Simulation summary

r2SCAN meta-GGA predicts that CaLa2CrO6 (space group R-3) has a D_calc of 5.893 g/cm³, a ⟨dNN⟩ of 2.047 angstrom, a length of lattice vector a of 5.799 angstrom, a lattice parameter c of 13.52 angstrom and an avg. NN distance at the Cr site (6 neighbors) of 1.921 angstrom.
r2SCAN meta-GGA predicts that monoclinic indium gallium antimonide InGa₂Sb₃ (space group C2/m) has a D_calc of 5.502 g/cm³, a ⟨dNN⟩ of 2.630 angstrom, a length of lattice vector a of 14.81 angstrom, a unit-cell parameter b of 4.438 angstrom, a lattice parameter c of 12.60 angstrom and a ∠(a, c) of the conventional cell of 115.5 deg.
r2SCAN meta-GGA predicts that monoclinic zirconium scandium gallium nitride Zr₆ScGa₂N₃ (space group C2/m) has a D_calc of 6.402 g/cm³, a ⟨dNN⟩ of 2.430 angstrom, a length of lattice vector a of 5.613 angstrom, a unit-cell parameter b of 9.683 angstrom, a lattice parameter c of 7.594 angstrom and a ∠(a, c) of the conventional cell of 103.5 deg.
r2SCAN meta-GGA predicts that Ti6GaC (space group R-3) has a D_calc of 4.927 g/cm³, a ⟨dNN⟩ of 2.172 angstrom, a length of lattice vector a of 7.808 angstrom, a lattice parameter c of 7.066 angstrom and an avg. NN distance at the C site (6 neighbors) of 2.075 angstrom.